Simulation summary

WMo2N3 (C2/m), +1.2% uniaxial strain along [001] by SevenNet-0 (machine-learned potential) → atomic volume 10.3 Å³/atom
In<sub>4</sub>AsN<sub>3</sub> (P-43m), ε_[001] = +0.75%, uniaxial by LDA → atomic volume 17.9 Å³/atom